Calculated properties

orthorhombic Ga2 S1 Te2 (Imm2) by PET-OMAD-S (machine-learned potential) => ΔHf -0.39 eV/atom